Simulation summary

formula, system, functional, remark, piezoelectrically stiffened longitudinal sound velocity along the c axis [km/s]
"zinc- and titanium-codoped wurtzite AlN, with 25% and 25% of cation sites occupied, respectively", "stress-free, one quasi-random Al24Zn12Ti12N48 cell", DFT (LDA), -, 8.17
"zinc- and hafnium-codoped wurtzite AlN, with 4.17% and 4.17% of cation sites occupied, respectively", "stress-free, one quasi-random Al44Zn2Hf2N48 cell", DFT (LDA), -, 9.80
wurtzite-structure Al₀.₇₅Sc₀.₂₅N with 16.7% of its cation sites occupied by Ga, "(0001) film at +2% biaxial strain, one quasi-random Al28Sc12Ga8N48 cell", DFT (LDA), not checked against measurements, 8.29
wurtzite Zn0.67Mg0.33O with Ge on 2.08% of the cation sites and compensating vacancies on 2.08% of the cation sites, "stress-free, one quasi-random Zn30Mg16GeO48 cell", DFT-r2SCAN, not checked against measurements, 6.47